free pair of neutral silicon and gold atoms, in the lowest electronic state located | scalar-relativistic r2SCAN | energy of the highest occupied orbital at an internuclear distance of 2 Å -4.44 eV
an isolated pair of neutral Sc and Te atoms, lowest electronic state found | scalar-relativistic r2SCAN | energy of the highest occupied orbital at an internuclear distance of 2 Å -4.07 eV | energy of the highest occupied orbital at an internuclear distance of 2.2 Å -4.24 eV